Y8Sb3PTe4 in R-3m by r2SCAN+rVV10 => interband contribution to ε_2 at 3 eV 7.0, interband contribution to ε_2 at 5 eV 9.6
rhombohedral Y2ZnSe (yttrium zinc selenide) in R-3m, No. 166 by r2SCAN meta-GGA => interband contribution to ε_2 at 3 eV 6.6, interband contribution to ε_2 at 5 eV 6.0
tetragonal Ti-Pd-Al compound TiPd6Al in P4/mmm, No. 123 by r2SCAN meta-GGA => interband contribution to ε_2 at 0.5 eV 26, interband contribution to ε_2 at 0.75 eV 28, interband contribution to ε_2 at 1 eV 40, interband contribution to ε_2 at 1.25 eV 42, interband contribution to ε_2 at 1.5 eV 42, interband contribution to ε_2 at 2 eV 46
tetragonal Sc-Pt-Al compound Sc4PtAl3 in P4/mmm, No. 123 by r2SCAN meta-GGA => interband contribution to ε_2 at 0.5 eV 24, interband contribution to ε_2 at 0.75 eV 31, interband contribution to ε_2 at 1 eV 24, interband contribution to ε_2 at 1.25 eV 27, interband contribution to ε_2 at 1.5 eV 33, interband contribution to ε_2 at 2 eV 25
tetragonal Y-In compound Y5In in P4/mmm, No. 123 by r2SCAN meta-GGA => interband contribution to ε_2 at 0.5 eV 32, interband contribution to ε_2 at 0.75 eV 26, interband contribution to ε_2 at 1 eV 28, interband contribution to ε_2 at 1.25 eV 26, interband contribution to ε_2 at 1.5 eV 23, interband contribution to ε_2 at 2 eV 14
C15 Pt2Na in Fd-3m, No. 227 by r2SCAN meta-GGA => interband contribution to ε_2 at 0.5 eV 19, interband contribution to ε_2 at 0.75 eV 49, interband contribution to ε_2 at 1 eV 32, interband contribution to ε_2 at 1.25 eV 31, interband contribution to ε_2 at 1.5 eV 45, interband contribution to ε_2 at 2 eV 24
hexagonal close-packed sodium by r2SCAN meta-GGA => interband contribution to ε_2 at 3 eV 0.07, interband contribution to ε_2 at 5 eV 0.04
BaPdAg2 in Cmcm by r2SCAN meta-GGA => interband contribution to ε_2 at 0.5 eV 33, interband contribution to ε_2 at 0.75 eV 36, interband contribution to ε_2 at 1 eV 31, interband contribution to ε_2 at 1.25 eV 18, interband contribution to ε_2 at 1.5 eV 13, interband contribution to ε_2 at 2 eV 9.5
orthorhombic Sr-Cu-Ga compound Sr3Cu2Ga9 in Immm, No. 71 by r2SCAN meta-GGA => interband contribution to ε_2 at 0.5 eV 55, interband contribution to ε_2 at 0.75 eV 48, interband contribution to ε_2 at 1 eV 48, interband contribution to ε_2 at 1.25 eV 43, interband contribution to ε_2 at 1.5 eV 34, interband contribution to ε_2 at 2 eV 23
rhombohedral Y-Cu-Zn compound Y2CuZn16 in R3m, No. 160 by r2SCAN meta-GGA => interband contribution to ε_2 at 0.5 eV 129, interband contribution to ε_2 at 0.75 eV 63, interband contribution to ε_2 at 1 eV 37, interband contribution to ε_2 at 1.25 eV 27, interband contribution to ε_2 at 1.5 eV 25, interband contribution to ε_2 at 2 eV 22
Pt7InBi2P2 in I4/mmm by r2SCAN meta-GGA => interband contribution to ε_2 at 3 eV 12, interband contribution to ε_2 at 5 eV 6.0
orthorhombic Sc2AuSe (scandium gold selenide) in Cmcm, No. 63 by r2SCAN meta-GGA => interband contribution to ε_2 at 0.5 eV 64, interband contribution to ε_2 at 0.75 eV 35, interband contribution to ε_2 at 1 eV 19, interband contribution to ε_2 at 1.25 eV 16, interband contribution to ε_2 at 1.5 eV 13, interband contribution to ε_2 at 2 eV 9.7
monoclinic Zr-Ga-Al compound Zr3GaAl3 in C2/m, No. 12 by r2SCAN meta-GGA => interband contribution to ε_2 at 0.5 eV 66, interband contribution to ε_2 at 0.75 eV 36, interband contribution to ε_2 at 1 eV 25, interband contribution to ε_2 at 1.25 eV 23, interband contribution to ε_2 at 1.5 eV 21, interband contribution to ε_2 at 2 eV 17
cubic La-Y-Mg compound LaYMg2 in Fm-3m, No. 225 by r2SCAN meta-GGA => interband contribution to ε_2 at 0.5 eV 54, interband contribution to ε_2 at 0.75 eV 26, interband contribution to ε_2 at 1 eV 23, interband contribution to ε_2 at 1.25 eV 23, interband contribution to ε_2 at 1.5 eV 24, interband contribution to ε_2 at 2 eV 17
monoclinic Sc5SeS5 in C2/m, No. 12 by r2SCAN meta-GGA => interband contribution to ε_2 at 0.5 eV 26, interband contribution to ε_2 at 0.75 eV 18, interband contribution to ε_2 at 1 eV 6.5, interband contribution to ε_2 at 1.25 eV 3.6, interband contribution to ε_2 at 1.5 eV 2.4, interband contribution to ε_2 at 2 eV 1.4
monoclinic Sr-Ga compound Sr5Ga4 in C2/m, No. 12 by r2SCAN meta-GGA => interband contribution to ε_2 at 0.5 eV 42, interband contribution to ε_2 at 0.75 eV 24, interband contribution to ε_2 at 1 eV 22, interband contribution to ε_2 at 1.25 eV 17, interband contribution to ε_2 at 1.5 eV 19, interband contribution to ε_2 at 2 eV 14